Calculated properties

crystal, case, functional, remark, result
3C-SiC crystal (F-43m) with 1.5×10²¹ arsenic atoms per cubic centimeter incorporated on 3.12% of its silicon sites, "periodic charge-neutral doping, pristine r2SCAN lattice constants, SOC not included", TASK on r²SCAN geometries, the same calculation in HSE06 missed its lab check, Fermi energy referenced to the VBM 2.634 eV; optical (conductivity) effective mass of electrons 0.351 m0; unscreened plasma frequency 2.44 eV
β-Si3N4(0001) with 6.0 NH2 and 6.0 NH per nm², "band of the rock of NH2 bonded to Si (one mode per cell) at the reacting site after the step N-H* + SiMe3Cl → N-SiMe2Cl* + CH4, 1.5 nm² cell", rev-vdW-DF2, "not checked against measurements; the product may have lower forms; less sure, as it couples to atoms that were held", IR intensity per cell with the field normal to the surface 3.3 km/mol